First-principles data

Formula; Space group; Case; Theory; Remark; Result
Si(100)-(2×1), with one H on each dimer atom, after adsorbing 0.8 HCl per nm²; -; 1.18 nm² cell; r2SCAN+rVV10; "a rebuilt layer, which a real surface needn't reach; from a provisional projection"; "mean H-Si ICOHP (added H bonded to 1 Si) -6.01 eV; mean H-Si bond order ICOBI (added H bonded to 1 Si) 0.94"
LiPt; P-6m2; r2SCAN structure; LAK; -; "product ρλ of resistivity and mean free path (constant mean free path, along a) 7.17 ×10⁻¹⁶ Ω m²; product ρλ of resistivity and mean free path (constant mean free path, along c) 34.8 ×10⁻¹⁶ Ω m²; product ρλ of resistivity and mean free path (constant mean free path, from the conductivity's mean over directions) 9.76 ×10⁻¹⁶ Ω m²"
gaseous SnCl3(SMe)⁺; -; doublet, cation of: trichloro(methanethiolato)tin; ωB97X-D3(BJ); -; "shortest Sn-Cl distance (center to ligand) 2.242 Å; longest Sn-Cl distance (center to ligand) 2.254 Å; Sn-S distance 2.521 Å; smallest Cl-Sn-Cl angle 114 degrees; largest Cl-Sn-Cl angle 117 degrees; smallest Cl-Sn-S angle 101 degrees"
hafnium cobalt boride (HfCo3B2); #191; relaxed using the r2SCAN functional; LAK; the lattice has imaginary phonons at 295 K in one or more functionals; "ballistic conductance per area (across the (0001) plane) 0.942 ×10¹⁵ S/m²; ballistic conductance per area (across the (10-10) plane) 0.367 ×10¹⁵ S/m²; ballistic conductance per area (across the (11-20) plane) 0.367 ×10¹⁵ S/m²; ballistic conductance per area (across the (10-11) plane) 0.827 ×10¹⁵ S/m²"
β-Si3N4(0001) with 6.0 NH2 and 6.0 NH per nm²; -; band of the antisymmetric N-H stretch of hydrogen-bonded NH2 bonded to Si (one mode per cell) at the reacting site after the step N-H* + HfCp(NMe2)3 → N-Hf(C5H5)(NMe2)2* + HNMe2, 1.5 nm² cell; rev-vdW-DF2; "such values missed their lab check in r2SCAN+rVV10; the product may have lower forms"; harmonic wavenumber 3451 cm-1
a Si dangling bond (backed by two Si and one O) near the interface of HfO2 on Si(001); -; 0.6 Å into the Si from interface 2, the lower (001) face of Si against HfO2, total charge 0, reaction: Si-H + H′2 → Si-H′ + HH′; RPBE + transition-state theory with a kT/h prefactor; "one path at one site in one model; the reactants have a lower arrangement; the same calculation in HSE06 missed its lab check"; "log10 of the zero-point-corrected forward rate per second (at 125 °C) -7.0; log10 of the zero-point-corrected forward rate per second (at 400 °C) 1.4"
regular Ga-O bond near the interface of amorphous Al2O3 on β-Ga2O3(-201); -; 1.8 Å into the β-Ga2O3 from interface 1, total charge 0, reaction: Ga-O + H2 → Ga-H + H-O; r2SCAN+rVV10; "one path at one site in one model; an end point may not be fully relaxed; the products have a lower arrangement; not checked against measurements"; reverse barrier 0.21 eV
gas-phase dissociative ionization e⁻ + GaH3(NHMe2) → GaH2(NHMe2)⁺ + H + 2 e⁻; -; -; ωB97M-V//ωB97X-D3(BJ); not checked against measurements; thermochemical threshold energy at 0 K 8.90 eV
wurtzite Al0.67Sc0.33N with B on 8.33% of the cation sites; -; stress-free, one quasi-random Al28Sc16B4N48 cell, uniform polarization reversal through the layered hexagonal structure; r2SCAN+rVV10; not checked against measurements; "switching barrier 123.0 meV per formula unit; energy of the reversed state relative to the start, with the dopants left in place 22.8 meV per formula unit"
intact Ga–O bond near the amorphous Al2O3/amorphous InGaZnO4 interface; -; 2.3 Å into the amorphous InGaZnO4 from interface 1, total charge 0, reaction: among the atoms of Ga-O + HF, a step that breaks Ga-O and O-H and forms O-H; HSE06; "one path at one site in one model; not checked against measurements"; "energy of the initial state relative to the neutral site alone and HF in the gas 0.03 eV; energy of the final state relative to the neutral site alone and HF in the gas -0.20 eV"
gas-phase dissociative ionization e⁻ + SiPhCl2 → SiPhCl + Cl⁺ + 2 e⁻; -; -; r2SCAN-D4//ωB97X-D3(BJ); not checked against measurements; thermochemical threshold energy at 0 K 16.58 eV
PF3 adsorbed on Ru(0001) precovered with 5.7 CO per nm²; -; 1.59 nm² cell; r2SCAN+rVV10//rev-vdW-DF2; "the same calculation in rev-vdW-DF2 missed its lab check on clean surfaces; the clean surface's cell may differ in width"; change in adsorption energy from the clean surface (positive if weaker) 0.15 eV